At the r2SCAN+rVV10 level, Rb4CuO2I2 [Fmmm] (species: H2O) shows an exothermicity of the H2O uptake reaction of 2.24 eV per molecule and a relative mass taken up as H2O in the first step of 1.2 %.

According to DFT (r2SCAN), Mn2O5RaY [P4/mmm, no. 123] has a mean atomic volume of 13.2 Å³/atom.

At the r2SCAN+U level, K2MnO3 [Imma] shows a density ρ of 3.17 g cm⁻³. When K2MnO3 (phase not stated) is measured, the density is 3.071 g/cm³ (298 K).

At the DFT (r2SCAN) level, BaCoF5 [P2_1, no. 4] shows a theoretical smallest direct gap of 2.16 eV.

At the DFT-PBE level, CeRe2Si [Cmcm, no. 63] shows a density ρ of 12.69 g cm⁻³, an E_hull (compound itself excluded from the hull) of 248 meV per atom, a cohesive energy (E_coh) of 6.30 eV/atom and a total DOS at the Fermi energy of 0.92 per eV per atom.

At the r2SCAN+D4 level, AsIrTe [P2_13, no. 198] shows a density ρ of 11.10 g cm⁻³ and an E_hull (compound itself excluded from the hull) of -63 meV per atom. In experiments on AsIrTe (pyrite-type derivative), the density is 11.19 g/cm³ (298 K, X-ray density).

According to DFT-PBE, Ag4Mg3Sn5 [P-43m, no. 215] has a theoretical band gap E_g of 0.00 eV.

According to r2SCAN+rVV10, La2N6NbRe [P2_1, no. 4] has a mean atomic volume of 13.1 Å³/atom.

According to r2SCAN+rVV10, BCl2NaO3Zn2 [R32, no. 155] has a mean atomic volume of 19.0 Å³/atom.

At the DFT (r2SCAN) level, C3LiN5Na4 [I4mm, no. 107] shows a formation enthalpy of -0.55 eV/atom.

According to HSE06+D3, Cl6CrMo [Fdd2, no. 43] has a theoretical smallest direct gap of 2.58 eV and a density ρ of 3.26 g cm⁻³.

According to r2SCAN+U, FeMgNa2O4 [P2/c, no. 13] has a density ρ of 3.79 g cm⁻³ and an E_hull (compound itself excluded from the hull) of -2 meV per atom.